First-principles data

With r2SCAN meta-GGA, we obtain for HfMoB2 (space group Amm2) a density of 10.78 g/cm^3, an energy relative to the most stable decomposition products of 42 meV/atom, a cohesive energy (E_coh) of 6.86 eV/atom and a total density of states (TDOS) at EF of 0.12 per eV per atom.
Calculations on zincblende magnesium sulfide with r2SCAN meta-GGA yield a density of 2.06 g/cm^3 and a cohesive energy (E_coh) of 3.98 eV/atom. As measured, MgS (Fm-3m) has a density of 2.68 g/cm³ (pycnometry) and a cohesive energy of 185 kcal/mol, or 4.01 eV per atom (298 K).
Calculations on trigonal YB₂C₄ (space group P3₁21) with r2SCAN meta-GGA yield a density of 3.43 g/cm^3, a cohesive energy (E_coh) of 7.02 eV/atom and a total density of states (TDOS) at EF of 0.174 per eV per atom.
With r2SCAN meta-GGA, we obtain for cubic ordered ZnTe₀.₁₂₅Se₀.₈₇₅ (space group F4̄3m) a density of 5.33 g/cm^3, an energy relative to the most stable decomposition products of 13 meV/atom and a cohesive energy (E_coh) of 2.79 eV/atom.
Calculations on hollandite TiO2 (space group I4/m) with r2SCAN meta-GGA yield a density of 3.45 g/cm^3 and a cohesive energy (E_coh) of 6.72 eV/atom. In experiments on TiO2 (I4/m), the density is 3.46 g/cm³ (hollandite TiO2(H)). In experiments on TiO2 (phase not stated), the cohesive energy is 1913 kJ/mol, or 6.609 eV per atom (enthalpy of atomisation at 298.15 K).
With r2SCAN meta-GGA, we obtain for hexagonal Hf₄AlC₃ (space group P6₃/mmc) a density of 11.07 g/cm^3, an energy relative to the most stable decomposition products of 0 meV/atom, a cohesive energy (E_coh) of 7.43 eV/atom and a total density of states (TDOS) at EF of 0.16 per eV per atom.
Calculations on hexagonal scandium aluminate (ScAlO₃) (space group P6₃/mmc) with r2SCAN meta-GGA yield a density of 3.85 g/cm^3, an energy relative to the most stable decomposition products of 24 meV/atom and a cohesive energy (E_coh) of 6.79 eV/atom. Experiment gives ScAlO3 (perovskite, Pnma) a density of 4.28 g/cm³.
Calculations on hexagonal Nb₃N₂ (space group P6₃/mmc) with r2SCAN+rVV10 yield a density of 8.22 g/cm^3, an energy relative to the most stable decomposition products of 170 meV/atom, a cohesive energy (E_coh) of 7.04 eV/atom and a total density of states (TDOS) at EF of 0.27 per eV per atom.
Calculations on tetragonal LiHf₃Re₂ (space group P4/mmm) with r2SCAN meta-GGA yield a density of 13.56 g/cm^3, an energy relative to the most stable decomposition products of 64 meV/atom, a cohesive energy (E_coh) of 6.14 eV/atom and a total density of states (TDOS) at EF of 0.58 per eV per atom.
With r2SCAN+rVV10, we obtain for eta-manganese(II) nitride a density of 6.12 g/cm^3, an energy relative to the most stable decomposition products of -56 meV/atom, a cohesive energy (E_coh) of 4.64 eV/atom and a total density of states (TDOS) at EF of 0.29 per eV per atom.
Calculations on orthorhombic ScTi₁₄Re₅OsB₁₈ (space group Amm2) with GGA-PBEsol yield a density of 8.28 g/cm^3, an energy relative to the most stable decomposition products of 45 meV/atom and a total density of states (TDOS) at EF of 0.34 per eV per atom.
With r2SCAN meta-GGA, we obtain for tetragonal YPa₂C₃ (space group I4/mmm) a density of 9.84 g/cm^3, an energy relative to the most stable decomposition products of 36 meV/atom, a cohesive energy (E_coh) of 7.16 eV/atom and a total density of states (TDOS) at EF of 0.62 per eV per atom.
With r2SCAN+rVV10, we obtain for monoclinic TlGaO₃ (space group C2/m) a density of 8.14 g/cm^3 and a cohesive energy (E_coh) of 4.23 eV/atom.
With r2SCAN meta-GGA, we obtain for Ti2FeSb2 (space group P-6m2) a density of 7.01 g/cm^3, an energy relative to the most stable decomposition products of 69 meV/atom, a cohesive energy (E_coh) of 4.21 eV/atom and a total density of states (TDOS) at EF of 0.27 per eV per atom.
With r2SCAN meta-GGA, we obtain for monoclinic PbHg₃CdZn₄Sn₃O₁₆ (space group P2) a density of 8.08 g/cm^3, an energy relative to the most stable decomposition products of 97 meV/atom and a cohesive energy (E_coh) of 3.60 eV/atom.
With r2SCAN meta-GGA, we obtain for hexagonal Mn₂Fe₃Be (space group P6₃/mmc) a density of 6.64 g/cm^3, an energy relative to the most stable decomposition products of 136 meV/atom, a cohesive energy (E_coh) of 3.97 eV/atom and a total density of states (TDOS) at EF of 0.75 per eV per atom.
With r2SCAN meta-GGA, we obtain for D03 TaW₃ a density of 18.65 g/cm^3, an energy relative to the most stable decomposition products of 6 meV/atom, a cohesive energy (E_coh) of 8.06 eV/atom and a total density of states (TDOS) at EF of 0.40 per eV per atom.
With r2SCAN+rVV10, we obtain for rhombohedral Y₈CN₃ (space group R3̄m) a density of 4.95 g/cm^3, an energy relative to the most stable decomposition products of 52 meV/atom, a cohesive energy (E_coh) of 5.81 eV/atom and a total density of states (TDOS) at EF of 0.51 per eV per atom.
With r2SCAN meta-GGA, we obtain for orthorhombic ZnIn₂SnN₄ (space group Pmn2₁) a density of 6.71 g/cm^3, an energy relative to the most stable decomposition products of 6 meV/atom and a cohesive energy (E_coh) of 3.66 eV/atom.
Calculations on hexagonal Nb₇C₃ (space group P6₃) with r2SCAN meta-GGA yield a density of 7.78 g/cm^3, an energy relative to the most stable decomposition products of 74 meV/atom, a cohesive energy (E_coh) of 7.24 eV/atom and a total density of states (TDOS) at EF of 0.43 per eV per atom.
With r2SCAN meta-GGA, we obtain for Sr3Al2O6 (space group I4/mmm) a density of 4.83 g/cm^3, an energy relative to the most stable decomposition products of 43 meV/atom and a cohesive energy (E_coh) of 5.86 eV/atom.
Calculations on tetragonal Y₂Ti₂Cu₂O (space group I4/mmm) with r2SCAN meta-GGA yield a density of 5.78 g/cm^3, an energy relative to the most stable decomposition products of 34 meV/atom, a cohesive energy (E_coh) of 5.05 eV/atom and a total density of states (TDOS) at EF of 0.15 per eV per atom.
With r2SCAN meta-GGA, we obtain for trigonal Cs₃ScNb₂O₈ (space group P3̄m1) a density of 4.62 g/cm^3, an energy relative to the most stable decomposition products of 27 meV/atom and a cohesive energy (E_coh) of 5.78 eV/atom.
With r2SCAN meta-GGA, we obtain for NdMg2Pt (space group Cmcm) a density of 7.09 g/cm^3, an energy relative to the most stable decomposition products of -11 meV/atom and a total density of states (TDOS) at EF of 0.56 per eV per atom.